DFT-PBEsol gives Ba2LiAgHfS5 (space group P-1) a me* of 0.49 mₑ.
DFT-r2SCAN predicts that Se_Ge in inverse perovskite Sr3GeO (space group Pnma) (1 in 8) (remark: doubtful: the moment doesn't fit the electron count, so bands are partly filled on this k-mesh) has a net magnetic moment of the simulation cell (spin only) of 1.25 μ_B and a largest local magnetic moment (spin contribution) of 0.053 μ_B.